First-principles data

Hg3Mg2Se3Te2 [R3m] (+3% (0001) biaxial strain, out-of-plane dimension fixed) was studied in PET-OMAD-S+D3(BJ) (machine-learned potential), where its E_strain equals 16.71 meV atom⁻¹ and its average in-plane normal stress (+ tensile, − compressive) equals 2.880 GPa.

Within revTPSS, LaCa [P4/nmm] is found to have a computed VBM–CBM gap of 0.00 eV.

Ir2PtSi4 [R-3m] (external pressure of 3 GPa) was studied in PBEsol, where its DOS near EF (about ±0.2 eV) equals 0.325 states/eV per atom.

OI2 [I41/amd] was studied in LDA (remark: doubtful), where its wavenumber of the lowest-lying optical phonon at the Brillouin zone centre (negative if imaginary) equals 39.29 cm^-1.

Ni4Mn [I4/m] was studied in HSE06 (remark: doubtful: it relaxed to a cell whose proportions differ from the given one's by over 8%), where its mean atomic volume equals 11.9 Å3/atom.

BeMgPH [P3m1] was studied in PET-OMAD-S (machine-learned potential), where its compression modulus equals 68 GPa.

NiCuBa2O4 [C2/m] (biaxial ε∥ = -1%, (001) plane) was studied in r2SCAN, where its wavenumber of the lowest-lying optical phonon at the Brillouin zone centre (negative if imaginary) equals 49.39 cm^-1.

Within PBEsol, B2CSe [I-42d] is found to have a wavenumber of the lowest-lying optical phonon at the Brillouin zone centre (negative if imaginary) of 239.2 cm^-1.

Within PBEsol, MnLaSbO6 [P312] (biaxial ε∥ = -2%, (10-10) plane) is found to have a mean atomic volume of 12.8 Å3/atom.

Within SOGGA, Cd5SSe3Te [I4mm] is found to have a mean atomic volume of 22.6 Å3/atom.

hafnium ditelluride [P6_3mc] (external pressure of 3 GPa) was studied in N12, where its DOS near EF (about ±0.2 eV) equals 0.326 states/eV per atom.

Within PBEsol, MnPbO3 [R-3] is found to have a mean atomic volume of 15.0 Å3/atom.